First-principles data

crystal	symmetry	functional	remark	result
Sr2Pt4Si3	I-4m2	r2SCAN	-	elastic constant C11 163 GPa; elastic constant C12 79.5 GPa; elastic constant C13 99.0 GPa; elastic constant C33 186 GPa; elastic constant C44 50.5 GPa; elastic constant C66 23.7 GPa
cesium silver technetium chloride (CsAgTcCl6)	#163	r2SCAN+rVV10	-	magnetic moment per atom 0.0 μB per atom
zinc beryllium sulfide (ZnBeS2)	#160	HSE06	-	computed minimum direct energy gap 4.49 eV; bandgap calculated with spin–orbit coupling (SOC) 3.86 eV
Cs2MoI2Cl4	#139	r2SCAN+U+rVV10	-	magnetic moment per atom 0.0 μB per atom
Ag3Br2F	#36	r2SCAN	-	number of electrons in occupied 4d states per Ag atom 9.9; centre of gravity of the occupied Ag 4d states with respect to the top of the valence band -2.43 eV; number of electrons in occupied 4p states per Br atom 5.5; centre of gravity of the occupied Br 4p states with respect to the top of the valence band -3.09 eV; number of electrons in occupied 2p states per F atom 5.7; centre of gravity of the occupied F 2p states with respect to the top of the valence band -3.93 eV
lanthanum chromium germanide (LaCrGe3)	#194	r2SCAN	-	absolute value of the nuclear quadrupole coupling constant of chromium 4.71 MHz; max. NQR freq. (Cr) 2.35 MHz; electric field gradient Vzz at Ge -2.69 ×10²¹ V/m²; ηQ(Ge) 0.11; absolute value of the nuclear quadrupole coupling constant of germanium 12.7 MHz; max. NQR freq. (Ge) 2.12 MHz
lanthanum copper magnesium sulfide (La4Cu6MgS10)	#2	r2SCAN	-	G-modulus 38.8 GPa; tensile modulus 100 GPa; Poisson's ratio 0.29; D_calc 5.22 g/cc; bulk modulus under hydrostatic loading 78.0 GPa; universal anisotropic index 0.33
Pt2HfIn	P63/mmc	r2SCAN	metallic, and in good metals electrons carry most of the heat	Pugh's ratio B/G 3.73; longitudinal wave speed cL 4.04 km s⁻¹; transverse speed of sound 1.79 km s⁻¹; vm 2.03 km s⁻¹; Debye temperature 228 K; glass limit of κ_lat 0.61 W/mK
Ca7Si3N2	#10	r2SCAN	-	closest Ca–N contact distance 2.25 Å; shortest Si–Si distance 2.44 Å; closest Ca–Si contact distance 3.11 Å
lithium chromium vanadium selenide (Li3CrV2Se6)	#12	r2SCAN	-	absolute value of the nuclear quadrupole coupling constant of vanadium 3.13 MHz; max. NQR freq. (V) 0.653 MHz
LiNi2TeO6	#146	r2SCAN+U	-	number of electrons in occupied 2p states per O atom 5.1; centre of gravity of the occupied O 2p states with respect to the top of the valence band -3.06 eV
YNiRhSn	F-43m	r2SCAN	-	number of electrons in occupied 4d states per Y atom 2.3; DOS-weighted average of E − EF over occupied Y 4d states -2.83 eV; number of electrons in occupied 3d states per Ni atom 8.9; DOS-weighted average of E − EF over occupied Ni 3d states -1.82 eV; number of electrons in occupied 4d states per Rh atom 8.5; DOS-weighted average of E − EF over occupied Rh 4d states -2.46 eV
Nb-V-Ru compound Nb3V8Ru	#160	r2SCAN	-	interband contribution to ε2 at 0.5 eV 56; interband contribution to ε2 at 0.75 eV 62; interband contribution to ε2 at 1 eV 55; interband contribution to ε2 at 1.25 eV 48; interband contribution to ε2 at 1.5 eV 45; interband contribution to ε2 at 2 eV 36
Rh-Ir-Cu compound Rh2Ir2Cu	#164	r2SCAN	-	abs. cross section per particle volume (small sphere in water, 400–700 nm) 9.0 μm²/μm³; abs. cross section per particle volume (small sphere in water, 700–1350 nm) 1.8 μm²/μm³
zirconium cobalt silicide (Zr2Co12Si7)	#174	r2SCAN	-	max. atomic-sphere spin moment ms 1.29 μ_B
Rb3KNa2Br6	C2/m	r2SCAN+rVV10	-	electric field gradient Vzz at K 0.91 ×10²¹ V/m²; ηQ(K) 0.67; absolute value of the nuclear quadrupole coupling constant of potassium 1.32 MHz; max. NQR freq. (K) 0.709 MHz; electric field gradient Vzz at Na 0.21 ×10²¹ V/m²; ηQ(Na) 0.25
strontium nickel zinc antimonide (Sr2Ni4ZnSb3)	#115	r2SCAN	-	plasma energy ħω_p 3.95 eV; rms Fermi velocity ⟨v_F²⟩^(1/2) 4.74 ×10⁵ m/s; product of resistivity and mean free path 15.8 ×10⁻¹⁶ Ω m²; smallest principal plasma frequency 3.25 eV; largest principal plasma frequency 4.26 eV; resistivity × MFP along the best axis 13.3 ×10⁻¹⁶ Ω m²
Li4Hg3Bi	I4/mmm	r2SCAN	-	closest Li–Hg contact distance 2.94 Å; closest Li–Bi contact distance 2.95 Å
Rh-Pd-Pt compound Rh3Pd2Pt4	#12	r2SCAN	-	saturation magnetisation μ_0M_s 0.48 T; degree of spin polarisation at the Fermi energy -1 %
Sc-Mn-Zn compound ScMnZn4	#216	r2SCAN	-	abs. cross section per particle volume (small sphere in water, 400–700 nm) 18 μm²/μm³; abs. cross section per particle volume (small sphere in water, 700–1350 nm) 4.2 μm²/μm³
lanthanum aluminum vanadium oxide (LaAlV2O8)	#164	HSE06	-	computed E_gap 4.8 eV
Sc-Pd-Ag compound Sc4Pd2Ag	#166	r2SCAN	-	maximum ρλ over the transport axes 16.2 ×10⁻¹⁶ Ω m²
Sc4C2AsS	P-6m2	r2SCAN	-	plasma energy ħω_p 3.63 eV; rms Fermi velocity ⟨v_F²⟩^(1/2) 8.23 ×10⁵ m/s; product of resistivity and mean free path 31.1 ×10⁻¹⁶ Ω m²; smallest principal plasma frequency 0.25 eV; largest principal plasma frequency 4.44 eV; resistivity × MFP along the best axis 20.8 ×10⁻¹⁶ Ω m²
indium chromium uranium oxide (InCrUO6)	#163	r2SCAN+U	-	m* of holes parallel to the (001) plane 5.4 m₀; hole effective mass along c 4.5 m₀
strontium platinum phosphide (Sr3PtP4)	#71	r2SCAN	-	interband contribution to ε2 at 0.5 eV 6.3; interband contribution to ε2 at 0.75 eV 4.2; interband contribution to ε2 at 1 eV 2.5; interband contribution to ε2 at 1.25 eV 2.1; interband contribution to ε2 at 1.5 eV 3.1; interband contribution to ε2 at 2 eV 14
Ca2AuGe2	C2/m	r2SCAN	-	Ca-3d N(EF) per eV per Ca atom 0.22; Au-5d N(EF) per eV per Au atom 0.091; Ge-4s N(EF) per eV per Ge atom 0.014; Ge-4p N(EF) per eV per Ge atom 0.38
Sc-Zr-Nb compound ScZr2Nb	#123	r2SCAN	-	magnetic moment per atom 0.0 μB per atom
titanium manganese telluride (Ti6MnTe2)	#189	r2SCAN	-	⟨μ_spin(Mn)⟩ including induced moments 2.83 μ_B
C4H10N8O6	#2	r2SCAN+rVV10	-	enthalpy of formation -0.4 eV/atom
ordered Rb2Se0.8S0.2	#87	r2SCAN+rVV10	-	electron density-of-states effective mass 0.33 m₀; NC (300 K) 4.8e+18 per cm³; ΔE to next CB 1.07 eV; valence-band hole effective mass 6.2 m₀; mh* (DOS) 18 m₀; effective density of states in the valence band at 300 K 1.9e+21 per cm³
calcium chromium tantalum nitride (Ca3CrTa3N8)	#166	r2SCAN	-	number of electrons in occupied 3d states per Cr atom 4.4; centre of gravity of the occupied Cr 3d states with respect to the top of the valence band -2.02 eV; number of electrons in occupied 5d states per Ta atom 2.7; centre of gravity of the occupied Ta 5d states with respect to the top of the valence band -4.40 eV; number of electrons in occupied 2p states per N atom 4.3; centre of gravity of the occupied N 2p states with respect to the top of the valence band -3.35 eV
barium aluminum chromium telluride (Ba2AlCrTe5)	#36	r2SCAN+rVV10	-	Pugh's ratio B/G 1.92; longitudinal wave speed cL 3.21 km s⁻¹; transverse speed of sound 1.78 km s⁻¹; vm 1.99 km s⁻¹; Debye temperature 184 K; glass limit of κ_lat 0.36 W/mK